Simulation summary

formula & space group & theory & energy of mixing ΔE_mix (reference states: PbGa2O4 and PbAl2O4, both in space group Ama2) [meV/atom] \\
\hline
ordered PbAl1.5Ga0.5O4 & P1 & DFT-PBEsol & 2.683 \\